Calculated properties

r²SCAN gives Sc5PtNi4 (P4/mmm) a lattice parameter a of 3.191 Å and a lattice constant c of 15.76 Å. HSE06 gives the (010) facet of LuYO4 (Cm) (5.4 Å film) a computed direct band gap of 3.425 eV. r²SCAN predicts that Ag substituting for Co in Co2HfSi2 (I4/mmm) (1 in 10) has a substitution energy E_sub of 2.64 eV. r²SCAN+D3(BJ) gives fluorine-site chlorine (site 5 of 6) in AuAs2F12 (P-1) (1 in 24) a lattice parameter a of 5.135 Å, a lattice parameter b of 5.412 Å, a lattice constant c of 8.746 Å, a mean distance between the dopant and the closest atom of 2.244 Å and a volume change per atom of 8.506 %. r²SCAN predicts that the (10-10) facet of Y2SiSe (R-3m) (7.0 Å film) has a work function Φ of 3.81 eV. TASK gives the (110) facet of beta-PtO2 (12.7 Å film) a work function Φ of 6.87 eV. vdW-DF2 gives indium-site mercury (6-fold site) in Sr2In (P31m) (1 in 9) an average DOS within approximately ±0.4 eV of the Fermi level of 0.954 states/eV per atom. r²SCAN predicts that Cu substituting for Rh (site 2 of 2) in HfRh6Sb (P4/mmm) (1 in 24) has a substitution energy E_sub of 0.60 eV. HSE06 predicts that neutral arsenic on the sulfur site (site 1 of 2) in AgSAsO (P21) (32-atom cell) has a computed largest eigenvalue gap in the neighborhood of the Fermi level of 1.817 eV and a computed E_gap (HOMO-LUMO) of 0.000 eV. LDA (VWN) gives VSiTe (P4/nmm) an average DOS within approximately ±0.2 eV of the Fermi level of 0.690 states/eV per atom. r²SCAN gives the (110) facet of Ti2NbCo (P4/mmm) (6.4 Å film) a work function Φ of 4.20 eV. PET-OMat-S (machine-learned potential) gives neutral copper on the aluminum site in PtNi2CuAl4 (Pmmm) (32-atom cell, from the pure elements) an E_form of 0.73 eV.